DFT results

low-density a-InGaZnO4 model with ρ = 5.24 g·cm⁻³, O atom (bonded to 1 In, 1 Ga and 1 Zn; 1.95 Å from the defect) at interstitial H (charge -1; as a hydroxyl; nearest metals In at 2.4 Å, In at 2.5 Å, Zn at 2.6 Å, Zn at 2.8 Å and Ga at 3.1 Å) by HSE06 on r2SCAN geometries (remark: such values missed their lab check; a learned potential made the glass; metals trap two of the electrons, and in HSE06 such forms are almost never as stable as charge +1; includes a lasting rearrangement of the glass) => quadrupole coupling C_Q of ¹⁷O 4.92 MHz